Calculated properties

HSE06+rVV10 on r2SCAN+rVV10 geometries run on one Na atom on a free-standing 1H-WS2 monolayer with a top-bottom S vacancy pair at the closest possible separation, as-landed position, N_sheet = 79 with PBC finished: HOMO energy relative to the vacuum level on the atom's side = -4.74 eV, bottom empty electronic level, measured from the vacuum level on the side where the atom sits = -3.81 eV